Simulation summary

Task: estimate the r2SCAN+rVV10 result for a surface O atom (bonded to 3 Al; 1.3 Å below the adsorbate-free surface's top heavy atom) beside intact adsorbed MeOH on bare a-Al2O3 surface (surface coverage 0.90 nm⁻²) (remark: one small patch, and a learned potential made the glass; at best metastable, as a reacted form is lower).
Answer: O-Al bond length (min) 1.71 Å and distance from O to its farthest bonded Al neighbor 2.06 Å